{"formula": "monoclinic BaSe₂", "sg": "C2/c", "case": "(010) surface plane, film thickness 4.8 Å", "xc": "PBE", "remark": "doubtful: it includes the strain energy of another functional's geometry", "γ_surf [J m-2]": 0.5}
{"formula": "orthorhombic perovskite SrRuO₃", "case": "(001) surface plane, film thickness 11.2 Å", "xc": "r2SCAN", "remark": "doubtful: it includes the strain energy of another functional's geometry", "γ_surf [J m-2]": 1.3}
{"formula": "orthorhombic TaW₂", "sg": "Fmmm", "case": "(001) surface plane, film thickness 20.2 Å", "xc": "PET-MAD-S 1.6 (machine-learned potential)", "γ_surf [J m-2]": 3.5}
{"formula": "trigonal CoCu₃Sn₄", "sg": "P3̄m1", "case": "(101̄0) surface plane, film thickness 3.5 Å", "xc": "SevenNet-l3i5 (machine-learned potential)", "γ_surf [J m-2]": 0.7}
{"formula": "LaIrSi-type BaPtAs", "case": "(001) surface plane, film thickness 10.1 Å", "xc": "BLYP", "remark": "doubtful: it includes the strain energy of another functional's geometry", "γ_surf [J m-2]": 0.5}
{"formula": "rhombohedral Mg₅Au", "sg": "R32", "case": "(101̄0) surface plane, film thickness 4.6 Å", "xc": "r2SCAN", "remark": "doubtful: it includes the strain energy of another functional's geometry", "γ_surf [J m-2]": 0.9}
{"formula": "trigonal Cd₂Zn₂S₃Te", "sg": "P3m1", "case": "(112̄0) surface plane, film thickness 8.1 Å", "xc": "PBEsol+D3", "remark": "doubtful: it includes the strain energy of another functional's geometry", "γ_surf [J m-2]": 0.4}
{"formula": "tetragonal ZrO₂", "case": "(100) surface plane, film thickness 7.2 Å", "xc": "MACE-MPA-0+D3(BJ) (machine-learned potential)", "γ_surf [J m-2]": 1.2, "measured": "ZrO2 (tetragonal, P42/nmc): mean surface energy 0.9 J/m² (powder, nanostructure, surface enthalpy, nanocrystalline, area from XRD crystallite size, oxide melt solution calorimetry)"}
{"formula": "rhombohedral In₄AlSb₅", "sg": "R3m", "case": "(112̄0) surface plane, film thickness 4.6 Å", "xc": "PET-OMat-S (machine-learned potential)", "γ_surf [J m-2]": 0.3}
{"formula": "HfTi2", "sg": "C2/m", "case": "(100) surface, 21.2 Å film", "xc": "LDA", "remark": "doubtful: it includes the strain energy of another functional's geometry", "γ_surf [J m-2]": 2.5}
{"formula": "orthorhombic In₂B", "sg": "Pnnm", "case": "(001) surface plane, film thickness 9.5 Å", "xc": "PBE", "γ_surf [J m-2]": 0.7}
{"formula": "orthorhombic WMoGeSi₃", "sg": "Amm2", "case": "(010) surface plane, film thickness 4.6 Å", "xc": "r2SCAN", "γ_surf [J m-2]": 2.1}
{"formula": "trigonal PtCu₂", "sg": "P3̄m1", "case": "(112̄0) surface plane, film thickness 5.4 Å", "xc": "MACE-MPA-0 (machine-learned potential)", "γ_surf [J m-2]": 1.7}
{"formula": "orthorhombic Ga₂PAs", "sg": "Pmc2₁", "case": "(110) surface plane, film thickness 3.4 Å", "xc": "PET-MAD-S 1.6+D3(BJ) (machine-learned potential)", "γ_surf [J m-2]": 0.7}
{"formula": "orthorhombic WGeSi", "sg": "Cmcm", "case": "(001) surface plane, film thickness 11.6 Å", "xc": "WC", "remark": "doubtful: it includes the strain energy of another functional's geometry", "γ_surf [J m-2]": 2.2}
{"formula": "monoclinic HfZrIn₂", "sg": "P2₁/m", "case": "(010) surface plane, film thickness 6.1 Å", "xc": "LDA", "remark": "doubtful: it includes the strain energy of another functional's geometry", "γ_surf [J m-2]": 1.6}
{"formula": "Heusler Co₂MnGa", "case": "(110) surface plane, film thickness 8.1 Å", "xc": "PBE", "γ_surf [J m-2]": 2.1}
{"formula": "WMoC", "sg": "I-4m2", "case": "(100) surface, 8.6 Å film", "xc": "PET-MAD-S 1.6 (machine-learned potential)", "γ_surf [J m-2]": 2.4}
{"formula": "rutile-type OsO₂", "case": "(100) surface plane, film thickness 4.5 Å", "xc": "r²SCAN+rVV10", "remark": "doubtful: it includes the strain energy of another functional's geometry", "γ_surf [J m-2]": 2.4}
{"formula": "tetragonal MoCo", "sg": "P4/mmm", "case": "(101) surface plane, film thickness 17.0 Å", "xc": "SevenNet-0 (machine-learned potential)", "γ_surf [J m-2]": 2.3}
{"formula": "Ga-I", "case": "(010) surface plane, film thickness 15.6 Å", "xc": "r2SCAN", "remark": "doubtful: it includes the strain energy of another functional's geometry", "γ_surf [J m-2]": 1.2, "measured": "Ga (Cmce): mean surface energy 0.77 J/m² (293 K)"}
{"formula": "rutile TiO2", "sg": "P42/mnm", "case": "(100) surface, 9.2 Å film", "xc": "PBE", "γ_surf [J m-2]": 0.6, "measured": "TiO2 (rutile, P42/mnm): mean surface energy 2.2 J/m² (surface enthalpy)"}
{"formula": "purple plague (AuAl2)", "sg": "Fm-3m", "case": "(111) surface, 3.5 Å film", "xc": "WC", "remark": "doubtful: it includes the strain energy of another functional's geometry", "γ_surf [J m-2]": 1.0}
{"formula": "wurtzite GaP", "sg": "P63mc", "case": "(10-10) surface, 10.1 Å film", "xc": "PBE", "γ_surf [J m-2]": 0.6, "measured": "GaP (F-43m): surface energy 2.6 J/m² (single crystal, (100) face, indentation bend fracture)"}
{"formula": "tetragonal Hf₃TiCN₃", "sg": "P4mm", "case": "(110) surface plane, film thickness 6.8 Å", "xc": "PBE", "γ_surf [J m-2]": 1.4}
{"formula": "orthorhombic ZrTiN", "sg": "Cmmm", "case": "(100) surface plane, film thickness 10.4 Å", "xc": "PBEsol", "γ_surf [J m-2]": 2.2}
{"formula": "Sc2O3", "sg": "R-3c", "case": "(0001) surface, 9.6 Å film", "xc": "PBEsol", "remark": "doubtful: it includes the strain energy of another functional's geometry", "γ_surf [J m-2]": 1.2}
{"formula": "dhcp Co", "case": "(0001) surface plane, film thickness 13.9 Å", "xc": "r2SCAN", "remark": "doubtful: it includes the strain energy of another functional's geometry", "γ_surf [J m-2]": 2.2, "measured": "Co (phase not stated): mean surface energy 2.282 J/m² (high temperature, printed temperature unit doubtful)"}
{"formula": "wurtzite MgTe", "sg": "P6₃mc", "case": "(101̄0) surface plane, film thickness 4.0 Å", "xc": "PBEsol", "γ_surf [J m-2]": 0.3}
{"formula": "monoclinic In₃Cu₅O₄", "sg": "P2", "case": "(100) surface plane, film thickness 4.5 Å", "xc": "PBEsol", "remark": "doubtful: it includes the strain energy of another functional's geometry", "γ_surf [J m-2]": 0.7}
{"formula": "cubic ZrOSe", "sg": "P2₁3", "case": "(001) surface plane, film thickness 11.6 Å", "xc": "PBE", "remark": "doubtful: it includes the strain energy of another functional's geometry", "γ_surf [J m-2]": 1.2}
{"formula": "orthorhombic Ni₂SiGe", "sg": "Pmc2₁", "case": "(010) surface plane, film thickness 5.7 Å", "xc": "PET-OMat-S (machine-learned potential)", "γ_surf [J m-2]": 1.8}